crystal	space group	method	formation energy from the elements [eV per atom]
Sr4Bi2O	I4/mmm	r2SCAN	-1.73
HfV2C2Si	P3m1	PBE	-0.51